Calculated properties

crystal; case; functional; remark; kinematic threshold energy Eth of incident Xe ions for any lasting lattice damage [eV]; threshold electron energy for any lasting knock-on damage [keV]
Sb2Te3; recoil event initiated on the antimony sublattice, tetradymite, 6 Te neighbours, 140 atoms, 0 K, r2SCAN+rVV10 lattice, kick direction [-0.38 -0.62 1 0.15], 31° off the nearest bond, impact parameter 1.5 Å at the Te atom 2.6 Å downstream; r2SCAN molecular dynamics; "not checked against measurements; from the kinematics of one head-on collision with a free atom"; 7.25; 309